DFT results

Task: estimate the r2SCAN meta-GGA result for kononovite (NaMgSO4F).
Answer: highest phonon frequency 1214 cm-1, highest longitudinal phonon frequency at gamma 1214 cm-1, mean phonon frequency 449 cm-1, Debye temperature of the mean phonon frequency 861 K, widest phonon gap 326 cm-1 and zero point energy 83.4 meV/atom

Q: What does r2SCAN+U give for Cr3Sr2O8 in P-1, no. 2 (300 K)?
A: The median free path (heat carriers) is 51 nm, the median speed (heat carriers) is 3.5 km/s and the median lifetime (heat carriers) is 13 ps.

Q: What does r2SCAN meta-GGA give for RhSbTe in P213, no. 198 (300 K)?
A: The median free path (heat carriers) is 74 nm, the median speed (heat carriers) is 2.4 km/s and the median lifetime (heat carriers) is 28 ps.

Task: estimate the r2SCAN + spin-orbit coupling result for n-type carriers in rock-salt NaF.
Answer: Seebeck coefficient at 600 K (doping 1e+18 per cm³) -511 μV/K, Seebeck coefficient at 600 K (doping 1e+19 per cm³) -315 μV/K and Seebeck coefficient at 600 K (doping 1e+20 per cm³) -137 μV/K

Q: What does r2SCAN + spin-orbit coupling give for holes in Sc2S3 in C2/c?
A: The Seebeck coefficient at 300 K (doping 1e+18 per cm³) is 436 μV/K, the Seebeck coefficient at 300 K (doping 1e+19 per cm³) is 248 μV/K, the Seebeck coefficient at 300 K (doping 1e+20 per cm³) is 120 μV/K and the Seebeck coefficient at 300 K (doping 1e+21 per cm³) is 70 μV/K.

Task: estimate the HSE06 hybrid DFT result for BaLaAlO4 in P212121.
Answer: electronic permittivity 3.64, refractive index 1.91, birefringence 0.044, reflectance below the gap 0.098 and electronic polarisability 11.7 Å³ per formula unit

Task: estimate the r2SCAN meta-GGA result for SnLaSbO6 in P312, no. 149.
Answer: mean on site force constant (La) 147 N/m, mean on site force constant (Sn) 446 N/m, mean on site force constant (Sb) 594 N/m and mean on site force constant (O) 211 N/m

Task: estimate the r2SCAN + spin-orbit coupling result for n-type carriers in Bi2CaO6 in P-31m, no. 162.
Answer: highest power factor over relaxation time (300 K) 2.5 ×10¹⁰ W/(m K² s), highest power factor over relaxation time (600 K) 6.8 ×10¹⁰ W/(m K² s) and highest power factor over relaxation time (900 K) 12 ×10¹⁰ W/(m K² s)

Task: estimate the r2SCAN + spin-orbit coupling result for n-type carriers in Y2GeO5 in Pnma, no. 62.
Answer: Seebeck coefficient at 300 K (doping 1e+18 per cm³) -400 μV/K, Seebeck coefficient at 300 K (doping 1e+19 per cm³) -209 μV/K and Seebeck coefficient at 300 K (doping 1e+20 per cm³) -67 μV/K

Q: What does r2SCAN + spin-orbit coupling give for MgCu2SiTeSe3 in Cm, no. 8 (remark: The undoped crystal's own electrons and holes change the coefficient by 10 μV/K or more up to 10¹⁸ per cm³ at 900 K, and the second set's often at heavier doping and lower temperature too. Those values hang on the gap, and on giving electrons and holes the same relaxation time. r2SCAN usually makes a gap too narrow. HSE06 gives these bands a gap of 1.70 eV)?
A: The undoped Seebeck coefficient (best conducting, 600 K) is -368 μV/K, the undoped Seebeck coefficient (best conducting, 900 K) is -258 μV/K, the undoped Seebeck coefficient (second, 600 K) is -700 μV/K, the undoped Seebeck coefficient (second, 900 K) is -464 μV/K, the undoped Seebeck coefficient (third, 600 K) is -805 μV/K and the undoped Seebeck coefficient (third, 900 K) is -508 μV/K.

Task: estimate the r2SCAN meta-GGA result for PdHfAs in P-62m, no. 189.
Answer: plasma energy (a) 2.5 eV and plasma energy (c) 3.2 eV

Q: What does PBEsol + spin-orbit coupling give for ScPt5Si in P4/mmm?
A: The phonon energy below which half of the resistivity at 77 K lies is 12 meV.